Q: What does LAK give for Pt2Pd3Ge2Si3 in P3m1 (at 2.5 GPa)?
A: The theoretical VBM–CBM gap is 0.00 eV.

Task: estimate the HSE06@PBE result for InGaO3 in R3c.
Answer: theoretical VBM–CBM gap 2.94 eV
Measurements on InGaO3 (β-Ga2O3 type, C2/m) find a band gap of 3.3 eV (approximate).